Calculated properties

At the HSE06 level, the arsenic vacancy near the interface between Al2O3 and Ga-terminated GaAs(001) (4.7 Å deep in GaAs, measured from interface 1 (upper cation-terminated (001) face of GaAs against Al2O3), 4 Ga neighbours) (remark: one site in one model) shows a net spin moment, q = +1 of 0.00 μ_B and a minimum Ga–Ga distance across the vacancy (q = +1) of 2.91 Å.

At the r2SCAN level, an H atom (of a hydroxyl; nearest O at 0.974 and 1.95 Å; its O has Zn at 2.06 Å (which has 5 O), Zn at 2.08 Å (4 O), Ga at 2.09 Å (5 O)) at interstitial H (charge -1; as a hydroxyl; nearest metals Zn at 2.5 Å, Ga at 2.6 Å, Ga at 2.6 Å, Zn at 2.7 Å and Zn at 2.9 Å) in amorphous Ga-Zn oxide (Ga:Zn = 1:1) (remark: such values missed their lab check, which had only other elements; a learned potential made the glass; metals trap two of the electrons) shows a C_Q(²H) of 0.267 MHz and a quadrupole asymmetry parameter η of 0.06.